Calculated properties

ilmenite-type MgSnO3 (R-3), (0001) surface, 4.6 Å film / DFT-PBE (remark: doubtful: it includes the strain energy of another functional's geometry) / surface energy: 0.94 J/m2
TiSi (titanium monosilicide) (Cmmm), (1 0 0) facet, 9.0 Å film / PET-OMAD-S (machine-learned potential) / surface energy: 1.66 J/m2
(0 0 1)-oriented tetragonal molybdenum disilicide surface, 15.6 Å film / PET-MAD-S 1.6 (machine-learned potential) / surface energy: 2.09 J/m2
(0 0 1)-oriented rock-salt hafnium carbide surface (Fm-3m), 11.6 Å film / MACE-MPA-0 (machine-learned potential) / surface energy: 2.01 J/m2; vs measured: HfC (phase not stated): mean surface energy = 2.13 J/m² (1723 K, multiphase equilibrium)
Ga3InN4 (Cm), (010) surface, 8.3 Å film / MACE-MPA-0 (machine-learned potential) / surface energy: 1.38 J/m2
(1 0 0)-oriented BaAgNiP2 surface (I-4m2), 8.2 Å film / DFT (LDA) (remark: doubtful: it includes the strain energy of another functional's geometry) / surface energy: 0.77 J/m2
(1 1 0)-oriented C11b FeAl2 surface, 10.5 Å film / EAM (force field) / surface energy: 1.09 J/m2
YIr2Si2 (I4/mmm), (100) surface, 6.0 Å film / PET-OMat-S (machine-learned potential) / surface energy: 1.98 J/m2
(11-20)-oriented CuYOS surface (R3m), 11.4 Å film / DFT (r2SCAN) (remark: doubtful: it includes the strain energy of another functional's geometry) / surface energy: 0.97 J/m2
(0001)-oriented beta-tin nitride surface, 8.6 Å film / DFT-PBEsol / surface energy: 1.71 J/m2
(1 0 0)-oriented RbLiS surface (P4/nmm), 13.1 Å film / DFT-PBE (remark: doubtful: it includes the strain energy of another functional's geometry) / surface energy: 0.34 J/m2
(10-10)-oriented Ta2NbC3 surface (P-3m1), 8.2 Å film / DFT-PBE (remark: doubtful: it includes the strain energy of another functional's geometry) / surface energy: 3.40 J/m2
(0 1 0)-oriented Ti3CrN4 surface (C2/m), 4.4 Å film / optB88-vdW (remark: doubtful: it includes the strain energy of another functional's geometry) / surface energy: 3.05 J/m2
(1 0 0)-oriented MgAlB4 surface (Immm), 4.6 Å film / DFT-PBEsol / surface energy: 2.80 J/m2
(1 1 0)-oriented ordered Ge0.5Si0.5O2 surface (I4_1md), 6.5 Å film / DFT-PBEsol / surface energy: 1.10 J/m2
(0 1 0)-oriented ordered Sb2Se0.5Te2.5 surface (Cm), 6.3 Å film / DFT-PBE / surface energy: 0.29 J/m2
(10-10)-oriented Zr2NbN3 surface (P-3m1), 8.3 Å film / DFT-PBEsol / surface energy: 2.74 J/m2
rhombohedral Al4C3 (R-3m), (11-20) surface, 8.4 Å film / DFT (r2SCAN) (remark: doubtful: it includes the strain energy of another functional's geometry) / surface energy: 2.03 J/m2
(1 1 0)-oriented CsCl-type MgAu surface, 11.5 Å film / DFT-PBEsol / surface energy: 0.99 J/m2
(0001)-oriented alpha-quartz germanium dioxide surface (P3_221), 9.5 Å film / MACE-MPA-0 (machine-learned potential) / surface energy: 0.49 J/m2
(11-20)-oriented ordered Mg0.5Zn0.5S surface (R3m), 7.8 Å film / PET-OMAD-S (machine-learned potential) / surface energy: 0.53 J/m2
HfVO4 (Pc), (010) surface, 4.9 Å film / PET-OMat-S (machine-learned potential) / surface energy: 0.73 J/m2
(0 0 1)-oriented TaNb2C3 surface (Immm), 4.8 Å film / DFT-PBE / surface energy: 3.14 J/m2
RbFeS2 (C2/c), (001) surface, 4.8 Å film / DFT-PBEsol / surface energy: 0.56 J/m2